First-principles data

| formula | space group | method | ρ [g/cm³] | energy above the convex hull of competing phases [meV per atom] | cohesion energy [eV/atom] | DOS at E_F [per eV per atom] |
|---|---|---|---|---|---|---|
| hexagonal MoHfP | P-62m | r²SCAN | 10.83 | -76 | 6.16 | 0.33 |